| Compound | Theory | Minimum atom–atom distance between film and substrate [Å] |
|---|---|---|
| BaTiO3(100) (Amm2)/LiOH(001) (P4/nmm) stack | r2SCAN+rVV10 | 1.71 |